First-principles data

| Compound | Functional | Remark | Binding energy of the complex for neutral pair from neutral constituents (energy cost of separating the pair) [eV] |
|---|---|---|---|
| Ta_Mo-V_S defect pair in a free-standing 2H-MoS2 monolayer | r²SCAN+rVV10 | not checked against measurements | 0.13 |
| Sb-substituted h-BN monolayer with an adjacent V_N, Sb on the B sublattice, free-standing | rev-vdW-DF2 | depends on the cell's size; not checked against measurements | 3.46 |
| O on Se's site beside a vacancy of Se across the layer in free-standing monolayer 2H-WSe2 | r²SCAN+rVV10 | not checked against measurements | 0.18 |
| H-adatom-decorated Nb_W in isolated 1L 2H-WS2 | HSE06 | the same atoms are lower as another defect; not checked against measurements | 1.80 |
| Ta on Mo's site beside a vacancy of Se in free-standing monolayer 2H-MoSe2 | r²SCAN+rVV10 | not checked against measurements | 0.08 |